Calculated properties

## GaP (F-43m) with a substitutional cadmium concentration of 1.5×10²¹ cm⁻³ (6.25% of the gallium sublattice), regularly spaced neutral dopants, constrained to the pristine r2SCAN cell, no SO coupling
LAK on r2SCAN geometries results
remark: not checked against measurements
doping-induced shift of the lowest sublevel of the split valence band edge: -0.768 eV
spectral weight in the lowest-energy level arising from valence band edge splitting: 9 %
dopant-induced energy shift of the second-lowest-lying state split from the valence-band edge: 0.208 eV
spectral weight of the second-lowest sublevel of the split valence band edge: 89 %

## As-doped HfS2 (P3̅m1), 1.04% As_S, 3.1×10²⁰ cm⁻³, non-SOC calculation, bulk layered phase, ordered array of charge-neutral dopants, undoped lattice constants from r2SCAN+rVV10
LAK on r2SCAN+rVV10 geometries results
remark: not checked against measurements; the valence band edge is ill-defined
minority-spin VB edge shift (doped − undoped), lowest split level: -0.076 eV
spectral weight of the lowest VBM-derived level (minority spin): 57 %
shift of the second-lowest minority-spin VBM-derived level upon doping: 0.050 eV
minority-spin spectral weight of the second-lowest level of the split valence band edge: 27 %
doping-induced shift of the third-lowest level in the VB-edge splitting, minority-spin channel: 0.941 eV
relative spectral weight of the third-lowest level of the split VB edge, minority spin: 9 %

## Hf-doped 2H-MoS2 (P63/mmc) with 4.17% of Mo sites substituted (7.7×10²⁰ cm⁻³), non-SOC calculation, bulk layered phase, ordered array of charge-neutral dopants, undoped lattice constants from r2SCAN+rVV10
TASK on r2SCAN+rVV10 geometries results
remark: not checked against measurements; its carriers just fill a band of the ordered array, and might be free in a random alloy
doping-induced shift of the lowest sublevel of the split valence band edge: -0.687 eV
spectral weight in the lowest-energy level arising from valence band edge splitting: 11 %
dopant-induced energy shift of the second-lowest-lying state split from the valence-band edge: 0.133 eV
spectral weight of the second-lowest sublevel of the split valence band edge: 87 %

## AlP (F-43m) with a substitutional cadmium concentration of 1.5×10²¹ cm⁻³ (6.25% of the aluminum sublattice), regularly spaced neutral dopants, constrained to the pristine r2SCAN cell, no SO coupling
LAK on r2SCAN geometries results
remark: not checked against measurements
doping-induced shift of the lowest sublevel of the split valence band edge: -0.469 eV
spectral weight in the lowest-energy level arising from valence band edge splitting: 21 %
dopant-induced energy shift of the second-lowest-lying state split from the valence-band edge: 0.249 eV
spectral weight of the second-lowest sublevel of the split valence band edge: 75 %

## c-BN:Cd (F-43m) with Cd_B on 3.12% of B sites, 2.7×10²¹ cm⁻³, regularly spaced neutral dopants, constrained to the pristine r2SCAN cell, no SO coupling
TASK on r2SCAN geometries results
remark: not checked against measurements; the valence band edge is ill-defined
doping-induced shift of the lowest level of the split valence band edge (majority spin): -0.555 eV
spectral weight of the lowest majority-spin VBM-derived level: 53 %
change in energy with doping of the next-to-lowest level split from the top of the valence band, for majority spin: 0.571 eV
VBM spectral weight in the second lowest of its split levels (majority spin): 40 %

## AlSb (F-43m) at a substitutional O doping level of 5.4×10²⁰ cm⁻³ (Sb-site dopant fraction x = 3.12%), periodic neutral doping, host r2SCAN-rVV10 lattice, site symmetry 3m, without spin-orbit coupling
HSE06 on r2SCAN geometries results
remark: not checked against measurements
doping-induced shift of the lowest level of the split valence band edge (majority spin): -0.101 eV
spectral weight of the lowest majority-spin VBM-derived level: 18 %
change in energy with doping of the next-to-lowest level split from the top of the valence band, for majority spin: -0.043 eV
VBM spectral weight in the second lowest of its split levels (majority spin): 58 %
majority-spin shift on doping of the third-lowest sublevel of the split valence band edge: 0.130 eV
SW of the third-lowest valence-band-edge sublevel, majority spin: 11 %

## Ge-doped 2H-MoSe2 (P63/mmc) with 2.08% of Se sites substituted (6.7×10²⁰ cm⁻³), non-SOC calculation, bulk layered phase, ordered array of charge-neutral dopants, undoped lattice constants from r2SCAN+rVV10
r2SCAN on r2SCAN+rVV10 geometries results
remark: not checked against measurements; the valence band edge is ill-defined
doping-induced shift of the lowest sublevel of the split valence band edge: -0.079 eV
spectral weight in the lowest-energy level arising from valence band edge splitting: 80 %
dopant-induced energy shift of the second-lowest-lying state split from the valence-band edge: 0.556 eV
spectral weight of the second-lowest sublevel of the split valence band edge: 18 %

## BAs (F-43m) with O on 6.25% of the As sites (2.3×10²¹ cm⁻³), periodic array of neutral dopants, at the undoped r2SCAN lattice, site symmetry mm2, no spin-orbit coupling
HSE06 on r2SCAN geometries results
remark: not checked against measurements; the valence band edge is ill-defined
doping-induced shift of the lowest level of the split valence band edge (majority spin): -0.466 eV
spectral weight of the lowest majority-spin VBM-derived level: 8 %
change in energy with doping of the next-to-lowest level split from the top of the valence band, for majority spin: -0.408 eV
VBM spectral weight in the second lowest of its split levels (majority spin): 27 %
majority-spin shift on doping of the third-lowest sublevel of the split valence band edge: -0.269 eV
SW of the third-lowest valence-band-edge sublevel, majority spin: 18 %

## P-4m2 Si3Ge with 7.5×10²⁰ V atoms/cm³ occupying 6.25% of the Ge positions, ordered alloy, periodically repeated neutral dopants, lattice constants fixed at the undoped r2SCAN values, no SOC
LAK on r2SCAN geometries results
remark: not checked against measurements
doping-induced shift of the lowest level of the split valence band edge (majority spin): -0.220 eV
spectral weight of the lowest majority-spin VBM-derived level: 80 %
change in energy with doping of the next-to-lowest level split from the top of the valence band, for majority spin: 1.257 eV
VBM spectral weight in the second lowest of its split levels (majority spin): 14 %

## ZnSe (F-43m) at a substitutional P doping level of 6.9×10²⁰ cm⁻³ (Se-site dopant fraction x = 3.12%), regularly spaced neutral dopants, constrained to the pristine r2SCAN cell, no SO coupling
LAK on r2SCAN geometries results
remark: not checked against measurements
doping-induced shift of the lowest sublevel of the split valence band edge: -0.455 eV
spectral weight in the lowest-energy level arising from valence band edge splitting: 10 %
dopant-induced energy shift of the second-lowest-lying state split from the valence-band edge: 0.132 eV
spectral weight of the second-lowest sublevel of the split valence band edge: 89 %

## P63mc 4H-SiC with 6.25% O occupancy of the Si sublattice (3.0×10²¹ cm⁻³), ordered neutral k-site dopants, 4 C neighbors, undoped-host lattice (r2SCAN), site sym. m, w/o SOC
LAK on r2SCAN geometries results
remark: not checked against measurements; the structure may be peculiar to so small a cell; another form is close in energy, and other methods may prefer it; the valence band edge is ill-defined
doping-induced shift of the lowest sublevel of the split valence band edge: -0.396 eV
spectral weight in the lowest-energy level arising from valence band edge splitting: 14 %
dopant-induced energy shift of the second-lowest-lying state split from the valence-band edge: -0.324 eV
spectral weight of the second-lowest sublevel of the split valence band edge: 8 %
ΔEVB of the third-lowest split valence band edge level on doping: 0.006 eV
percentage spectral weight of the third-lowest split VBM level: 30 %

## β-Ga2O3 (C2/m) with Mn on 8.33% of the Ga sites (3.2×10²¹ cm⁻³), periodic array of neutral dopants, site beside 6 O, at the undoped r2SCAN lattice, site symmetry m, no spin-orbit coupling
r2SCAN results
remark: not checked against measurements; another form is close in energy, and other methods may prefer it
doping-induced shift of the lowest level of the split valence band edge (majority spin): -0.131 eV
spectral weight of the lowest majority-spin VBM-derived level: 14 %
change in energy with doping of the next-to-lowest level split from the top of the valence band, for majority spin: 0.000 eV
VBM spectral weight in the second lowest of its split levels (majority spin): 78 %